Calculated properties

When a free-standing (010) slab of polar orthorhombic (Pca21) HfO2 with 5 cation layers (polar axis ∥ c, adsorbate-free) is calculated with one-shot HSE06 on r2SCAN+rVV10 orbitals and geometries (remark: not checked against measurements; it may have no barrier to the lower form; only metastable; the k-mesh can miss a band edge), the bulk-based electron affinity of the surface with the higher vacuum level is 2.32 eV and the bulk-referenced electron affinity (lower-vacuum-level side) is 2.25 eV.
When a free-standing (111) slab of polar orthorhombic (Pca21) ZrO2 with 3 cation layers (P along c, adsorption of 1 OH⁻ on the P+ surface and 1 H⁺ on the P− surface per 46 Å²) is calculated with one-shot HSE06 on r2SCAN+rVV10 orbitals and geometries (remark: not checked against measurements; sensitive to the arrangement of H; the k-mesh can miss a band edge), the bulk-based EA of the positively polarized surface is 2.05 eV and the electron affinity of the P− face measured from the bulk EC is 1.71 eV.
When an isolated slab of 16 cation layers cleaved from bulk rutile GeO2 (P42/mnm) along the (001) plane (unpassivated) is calculated with one-shot HSE06 on r2SCAN+rVV10 orbitals and geometries (remark: not checked against measurements; the k-mesh can miss a band edge), the electron affinity from the bulk CBM, averaged over both surfaces is 4.34 eV.
We ran r2SCAN+rVV10 on a free-standing (111) slab of polar orthorhombic (Pca21) Hf0.5Zr0.5O2 with 3 cation layers (polar axis c, Hf and Zr in alternate planes, in-plane lattice relaxed, with areas as cut, bare) (remark: not checked against measurements; the k-mesh can miss a band edge) and found that its bulk-based EA of the positively polarized surface is 2.13 eV and its electron affinity of the P− face measured from the bulk EC is 3.33 eV.
We ran one-shot HSE06 on r2SCAN+rVV10 orbitals and geometries on an isolated slab of 4 cation layers cleaved from bulk rutile TiO2 (P42/mnm) along the (110) plane (2×1 cell, with 2 × (O replaced by 2 F) on each face per 38 Å² cell) (remark: not checked against measurements; one-shot gaps come out too wide in this compound; the k-mesh can miss a band edge) and found that its electron affinity from the bulk CBM, averaged over both surfaces is 5.71 eV.
We ran r2SCAN+rVV10 on an isolated slab of 2 cation layers cleaved from bulk rutile SnO2 (P42/mnm) along the (100) plane (unpassivated) (remark: not checked against measurements; the k-mesh can miss a band edge) and found that its electron affinity from the bulk CBM, averaged over both surfaces is 6.44 eV.
We ran r2SCAN+rVV10 on a free-standing β-Ga2O3 (001) slab (C2/m phase) with 6 cation layers (indices based on a 12.2 × 3.0 × 5.8 Å unit cell, bare surfaces) (remark: not checked against measurements; the k-mesh can miss a band edge) and found that its electron affinity from the bulk CBM, averaged over both surfaces is 6.74 eV.
When a free-standing (11-20)-cut membrane of corundum-structured Al2O3 (R-3c) comprising 6 cationic layers (indices for (a, b, c) = (4.8, 4.8, 13.0) Å, 2 H2O(ads) per 36 Å² on each side) is calculated with r2SCAN+rVV10 (remark: not checked against measurements; sensitive to the arrangement of H; the k-mesh can miss a band edge), the electron affinity from the bulk CBM, averaged over both surfaces is -0.69 eV.